We ran GGA-PBEsol on NaInHfF6 (space group No. 149) and found that its isotropic shear modulus μ (Hill approximation) is 7.63 GPa, its Hill-averaged Young's modulus is 20.61 GPa, its elastic stiffness c11 is 42.94 GPa, its elastic stiffness c12 is 27.26 GPa and its elastic stiffness c13 is 16.55 GPa.
When Pb2MgSTeSe (space group No. 8) is calculated with MACE-MPA-0 (machine-learned potential), the isotropic shear modulus μ (Hill approximation) is 17.92 GPa, the Hill-averaged Young's modulus is 46.01 GPa, the isotropic Poisson ratio (VRH) is 0.284, the longitudinal wave speed cL in a polycrystal is 2.996 km s⁻¹, the transverse acoustic velocity vT in polycrystalline form is 1.646 km s⁻¹ and the Debye temperature ΘD from the average sound velocity is 179.2 K.
When NbMoInC (space group No. 164) is calculated with SevenNet-l3i5 (machine-learned potential), the isotropic shear modulus μ (Hill approximation) is 57.97 GPa, the Hill-averaged Young's modulus is 155.4 GPa, the elastic stiffness c11 is 223.7 GPa, the elastic stiffness c12 is 102.0 GPa, the elastic stiffness c13 is 138.4 GPa and the elastic stiffness c33 is 275.7 GPa.
When Li3WO3H3 (space group R3) is calculated with vdW-DF, the isotropic shear modulus μ (Hill approximation) is 18.28 GPa, the Hill-averaged Young's modulus is 48.18 GPa, the elastic stiffness c11 is 96.63 GPa, the elastic stiffness c12 is 35.65 GPa and the elastic stiffness c13 is 18.38 GPa.